## fourth intermediate in the aqueous cleavage of the Ti-O bond of Ti(OSiH3)2(OH)-OSiH3 (a cluster model of a silicate of Ti) by H2O2 (keeping its O-O bond), 3 further explicit waters, etchant at 1 mol/L, a path on which the metal first binds the new group; at this point: with the bond whole and a new group other than water on the metal
ωB97M-V/SMD//B3LYP-D4 results
Wiberg bond order (WBO) of the titanium–oxygen bond to the leaving group: 0.74
IAO-derived charge of the titanium center: 1.43 e
IAO charge q(O) of the leaving atom: -0.94 e

## first transition state in the aqueous cleavage of the Ti-O bond of Ti(OSiH3)2(OH)-OSiH3 (a cluster model of a silicate of Ti) by H3PO4, 3 further explicit waters, etchant at 1 mol/L, a path on which the metal first binds the new group; at this point: Ti-O forms
ωB97M-V/SMD//B3LYP-D4 results
Wiberg bond order (WBO) of the titanium–oxygen bond to the leaving group: 0.78
IAO-derived charge of the titanium center: 1.51 e
IAO charge q(O) of the leaving atom: -0.91 e
Ti-O Wiberg bond order (forming bond): 0.05

## second intermediate along the pathway by which H3PO4 breaks the Ti–O bond of Ti(OH)F2-OTi(OH)3 (a cluster representing TiO2) in water, 3 further explicit waters, etchant at 1 mol/L, a path on which the metal first binds the new group; at this point: with the bond whole and a new group other than water on the metal
ωB97M-V/SMD//B3LYP-D4 results
Wiberg bond order (WBO) of the titanium–oxygen bond to the leaving group: 0.99
IAO-derived charge of the titanium center: 1.55 e
IAO charge q(O) of the leaving atom: -0.65 e

## first intermediate in the aqueous cleavage of the Ti-O bond of Ti(OH)3-OSi(OH)3 (a cluster model of a silicate of Ti) by F⁻, 3 further explicit waters, etchant at 1 mol/L, a path on which the metal first binds the new group; at this point: with the bond whole and a new group other than water on the metal
ωB97M-V/SMD//B3LYP-D4 results
Wiberg bond order (WBO) of the titanium–oxygen bond to the leaving group: 0.87
Ti-F Wiberg bond order (new bond): 0.60

## transition state no. 3 for aqueous Ti-O bond cleavage of the TiO2 cluster model Ti(OH)F2-OTi(OH)3 by HF with a H3O⁺ ion, 3 further explicit waters, etchant at 1 mol/L, its parts already together, a path on which the metal first binds the new group; at this point: Ti-O breaks
ωB97M-V/SMD//B3LYP-D4 results
Wiberg bond order (WBO) of the titanium–oxygen bond to the leaving group: 0.06
IAO-derived charge of the titanium center: 1.65 e
IAO charge q(O) of the leaving atom: -0.74 e